Q: What does DFT-HSE06 give for LuSc$_3$In$_2$F$_{14}$ (space group Imm2, #44)?
A: The median energy of the optical transitions is 10.24 eV.

Task: estimate the DFT-PBEsol result for WO$_3$ (space group R-3c, #167).
Answer: median energy of the optical transitions 3.412 eV

Q: What does DFT-r2SCAN give for ordered MgGa$_2$Sn$_{0.5}$Ge$_{0.5}$N$_4$ (space group Amm2, #38)?
A: The median energy of the optical transitions is 7.311 eV and the energy of mixing from MgGa2SnN4 and MgGa2GeN4 in the Pmm2 structure is 5.219 meV/atom.

Task: estimate the DFT-PBEsol result for a Ne$_{\mathrm{i}}^{0}$ center in Na$_2$TlNbO$_4$ (space group I-42m, #121) (32-atom host supercell).
Answer: median energy of the optical transitions 6.847 eV

Q: What does DFT-r2SCAN give for MgZn3Hf4N8 (space group C2)?
A: The median energy of the optical transitions is 6.573 eV and the energy of mixing from ZnHfN2 and MgHfN2 in the I-42d structure is 0.559 meV/atom.

Task: estimate the SCAN result for MgTe (space group Fm-3m, #225).
Answer: median energy of the optical transitions 4.816 eV

Q: What does DFT-PBEsol give for BaAl$_2$B$_2$O$_7$ (space group R32, #155)?
A: The median energy of the optical transitions is 11.25 eV.

Q: What does evGW0@r2SCAN give for NaHS (space group Pmc2$_1$, #26)?
A: The median energy of the optical transitions is 10.55 eV.

Task: estimate the DSH result for YBiMo$_2$N$_6$ (space group C2/c, #15).
Answer: median energy of the optical transitions 5.734 eV

Task: estimate the LAK result for ordered NaSbSe$_{0.5}$S$_{1.5}$ (space group Pm, #6).
Answer: median energy of the optical transitions 4.238 eV

Q: What does SCAN0 give for Mg$_4$Te$_3$SO$_{16}$ (space group P-43m, #215)?
A: The median energy of the optical transitions is 13.26 eV.

Q: What does mTASK give for PbCdSnSe3 (space group C2)?
A: The median energy of the optical transitions is 3.653 eV.

Task: estimate the DFT-PBEsol result for MgPtO3 (space group R3c).
Answer: median energy of the optical transitions 3.596 eV

Task: estimate the PBE0 result for ordered ZnSn$_{0.5}$Ge$_{0.5}$N$_2$ (space group Pmn2$_1$, #31).
Answer: median energy of the optical transitions 9.102 eV

Q: What does DFT-HSE06 give for Na$_4$La$_2$TcReN$_8$ (space group C2, #5)?
A: The median energy of the optical transitions is 5.716 eV.

Q: What does revTPSS give for Ca3V2O8 (space group R-3m)?
A: The median energy of the optical transitions is 7.394 eV.